Computed values

[HSE06-D3(BJ)//r2SCAN+rVV10] ScF3(100) (5-fold-coordinated site), ligand transfer F* + AlCl(CH3)2 → CH3* + AlFCl(CH3), which hands CH3 to a top Sc atom (originally bonded to 5 F; already with 2 CH3 in place of as many F), 1.62 nm² cell (remark: r2SCAN+rVV10 missed its lab check on barriers; a lower path may exist): activation barrier (from the adsorbed state) = 2.72 eV, transition-state energy (relative to the separated reactants) = 0.35 eV
[PBEsol] W substituting for Si at the coincidence interface of tetragonal MoSi2(110) with Ti-terminated TiN(111), one solute atom per 0.71 nm², matched at 4:9 surface cells, rotated by 0.1°, TiN strained by 0.9% and 0.6% (remark: the same calculation in r2SCAN missed its lab check; an idealized interface, with no sites tried inside the TiN; the conductor would break within itself first): Rice-Wang change in the work of separation per solute atom (negative if embrittling) (solute on the TiN fracture surface) = 2.70 eV